Computed values

At the PBEsol level, the (100) surface of orthorhombic ZnGeN₂ (film 13.6 angstroms in thickness) shows an electron affinity of 4.4 eV.
According to PBE, the (112̄0) surface of GaAlNAs (P3m1) (film 7.2 angstroms in thickness) has an electron affinity of 4.5 eV.